DFT results

Formula & System & Theory & Remark & Result \\
\hline
Si3N4 on the polar faces of GaN & Ga atom (bonded to 3 N at 1.98 to 2.06 Å and 1 Ga at 2.61 Å; 1.8 Å from the defect's centre; 6.1 Å into the GaN from the interface at the Ga face (0001) of GaN) at an N vacancy (charge -1; 6.0 Å into the GaN from the interface at the N face (000-1) of GaN) in a stack & HSE06 ΔSCF & atoms' shifts narrowly missed their lab check; one small model of the interface & core-level Ga 2p binding-energy shift (relative to the same atom without the defect) -0.93 eV \\
otherwise uncovered (11$\bar{2}$0) surface of GaN & reaction Cl* + H* → HCl(g) (recombinative desorption) at two bonded surface atoms (Ga-Cl and N-H), surface supercell of 1.14 nm² & ωB97M-V//r²SCAN+rVV10 & r2SCAN+rVV10 missed its lab check on barriers; other bonds change too; the saddle covers only part of the step & activation barrier 2.08 eV; reverse barrier (from an intermediate) 2.08 eV; overall barrier (largest rise from any state to a later one, desorption included) 2.45 eV \\